Simulation summary

formula	symmetry	method	result
Ag3ZrNbS5	Cm	r2SCAN+rVV10	largest local moment 0.79 μ_B; magnetisation μ0M 0.00 T; absolute value of the spin polarization at EF 0.00 %; energy by which FM order is favored over the best competing order -10 meV per magnetic atom
KSbS2	C2/c	DD-RSH-CAM with spin-orbit coupling	computed excess of the smallest direct bandgap over the fundamental bandgap at the DD-RSH-CAM level 0.00 eV
CsMgBe3F9	P-6c2	DFT-r2SCAN	magnetization M 0.00 μ_B/atom
Li6Fe5CoAs6	C222	DFT-r2SCAN	largest local moment 2.88 μ_B; magnetisation μ0M 0.00 T; absolute value of the spin polarization at EF 0.00 %